IrTe6Br3 in R-3c, 193Ir Mössbauer spectrum
functional: r²SCAN+rVV10
Ir quadrupole splitting: -0.42 mm/s
principal EFG component Vzz at the Ir site: -2.72 ×10²¹ V/m²
iridium electric field gradient (EFG) asymmetry parameter: 0.00

AuY4PSe2 in P2/m, 197Au Mössbauer spectrum
functional: DFT (r2SCAN)
Au quadrupole splitting: 1.79 mm/s
principal EFG component Vzz at the Au site: 16.3 ×10²¹ V/m²
gold electric field gradient (EFG) asymmetry parameter: 0.49